Computed values

With r²SCAN, we obtain for Rh₆AlAg₂₄GdF₄₈ [#2] a bulk modulus of 64 GPa.
With r²SCAN, we obtain for AgMg₃La₈Si₈ [#83] a bulk modulus of 65 GPa.